* HfO2 in the polar orthorhombic phase (space group Pca2_1, No. 29) with uncompensated V_O on 3.12% of O sites, stress-free, Hf32O62 cell, lowest unconstrained path found for polarization reversal in 32 formula units: HSE06 on r2SCAN+rVV10 geometries calculated band-gap energy (at the transition state) 2.2 eV